Simulation summary

rhombohedral GaInS2 [No. 160]; MACE-MPA-0 (machine-learned potential); elastic constant C11 61.54 GPa; elastic constant C12 70.76 GPa; elastic constant C13 13.13 GPa; elastic constant C33 36.32 GPa; elastic constant C44 7.90 GPa
tetragonal TiWCu [No. 107]; GGA-PBEsol (remark: doubtful: the cell is unstable against strain in DFT); elastic constant C11 195.3 GPa; elastic constant C12 249.6 GPa; elastic constant C13 158.8 GPa; elastic constant C33 242.9 GPa; elastic constant C44 79.68 GPa
tetragonal RbCuSe [No. 139]; GGA-PBEsol (remark: doubtful: the cell is unstable against strain in DFT); elastic constant C11 16.33 GPa; elastic constant C12 12.99 GPa; elastic constant C13 3.01 GPa; elastic constant C33 41.74 GPa; elastic constant C44 -5.64 GPa
tetragonal ScNbSn [No. 129]; GGA-PBEsol (remark: doubtful: the cell is unstable against strain in DFT); elastic constant C11 86.98 GPa; elastic constant C12 146.6 GPa; elastic constant C13 72.98 GPa; elastic constant C33 198.6 GPa; elastic constant C44 39.94 GPa
tetragonal Sc2GeSi2 [No. 127]; MACE-MPA-0 (machine-learned potential); elastic constant C11 31.61 GPa; elastic constant C12 193.4 GPa; elastic constant C13 54.50 GPa; elastic constant C33 180.2 GPa; elastic constant C44 52.58 GPa
Ca2PH [P-3m1]; GGA-PBEsol (remark: doubtful: the cell is unstable against strain in DFT); elastic constant C11 74.66 GPa; elastic constant C12 20.41 GPa; elastic constant C13 0.78 GPa; elastic constant C33 62.92 GPa; elastic constant C44 -4.60 GPa
Zr4Ta3TiGe4 [I-42m]; PET-MAD-S 1.6 (machine-learned potential); elastic constant C11 257.7 GPa; elastic constant C12 43.22 GPa; elastic constant C13 63.93 GPa; elastic constant C33 274.1 GPa; elastic constant C44 65.15 GPa
Ta2Ag [I4/mmm]; PET-OMAD-S (machine-learned potential) (remark: doubtful: the cell is unstable against strain in DFT); elastic constant C11 299.0 GPa; elastic constant C12 87.00 GPa; elastic constant C13 135.7 GPa; elastic constant C33 232.1 GPa; elastic constant C44 70.36 GPa